DFT results

Calculations on interstitial H in amorphous In-Sn-Zn-O with an In:Sn:Zn atomic ratio of 3:1:2 with DD-PBE0 (remark: a learned potential made the glass; leaves out levels buried in the valence band) yield a SD over sites of the filled KS level of H, q = -1 of 0.16 eV. With HISS, we obtain for interstitial H in amorphous In-Y oxide (In:Y = 5:1) (remark: a learned potential made the glass; leaves out levels buried in the valence band) a SD over sites of the filled KS level of H, q = -1 of 0.17 eV. With HISS, we obtain for interstitial H in amorphous In-W oxide (In:W = 5:1) (remark: a learned potential made the glass; leaves out levels buried in the valence band) a SD over sites of the filled KS level of H, q = -1 of 0.24 eV.